Q: What does ωB97X-D3(BJ) give for the gas-phase abstraction VOCl3 + SiCl3 → VOCl2 + SiCl4?
A: The reacting V-Cl bond length in reactant 1 is 2.12 angstrom, the first-reactant Mayer bond order for the V–Cl bond that undergoes reaction is 1.12 and the q_Hirshfeld(V) in the first reactant is 0.45 e.

Q: What does ωB97X-D3(BJ) give for TS(VOCl₃ + SiHCl₃ → VO(SiCl₃)Cl₂ + HCl, gas-phase silylation) (reaction path with spin multiplicity 1)?
A: The V-Cl distance (breaking bond) is 2.42 angstrom, the MBO(V–Cl) for the breaking bond is 0.63, the H-Si distance (breaking bond) is 1.94 angstrom, the MBO(H–Si) for the breaking bond is 0.15, the V-Si distance (forming bond) is 2.65 angstrom and the Mayer's bond order for the nascent vanadium-silicon bond is 0.69.

Q: What does ωB97X-D3(BJ) give for the transition state for the gas-phase protolysis reaction VCl₄ + H₂O₂ → V(OOH)Cl₃ + HCl (doublet pathway)?
A: The V-Cl distance (breaking bond) is 2.54 angstrom, the MBO(V–Cl) for the breaking bond is 0.58, the H-O distance (breaking bond) is 1.26 angstrom, the MBO(H–O) for the breaking bond is 0.38, the V-O distance (forming bond) is 1.99 angstrom and the Mayer's bond order for the nascent vanadium-oxygen bond is 0.95.

Task: estimate the ωB97X-D3(BJ) result for an intermediate complex in the ligand exchange VCl₄ + AlH(CH₃)₂ → VHCl₃ + Al(CH₃)₂Cl in the gas phase (2S+1 = 2, both reacting bonds (old and new) present).
Answer: r(V–Cl) of the scissile bond 2.44 angstrom, bond order (Mayer) of the V–Cl bond broken on going from reactants to products 0.59, r(Al–H) of the scissile bond 1.77 angstrom, bond order (Mayer) of the Al–H bond broken on going from reactants to products 0.29, separation of the vanadium and hydrogen atoms between which the reaction forms a bond 1.67 angstrom and V-H MBO (bond formed on reaction) 0.65